First-principles data

r2SCAN meta-GGA gives ScFe6Al6 (Immm, orthorhombic) an energy of formation of -0.34 eV/atom.